Task: estimate the DFT (PBEsol) result for GaB2As2Sb in Cm.
Answer: density of states within about 0.4 eV of the Fermi level 0.197 states/eV per atom